Computed values

With r2SCAN+rVV10, we obtain for the Wulff shape of rock salt (Fm-3m) GaN (bare, built from the faces (100), (110)) (remark: not checked against measurements) an A_(100)/A_tot of 100 % and an A_(110)/A_tot of 0.0 %.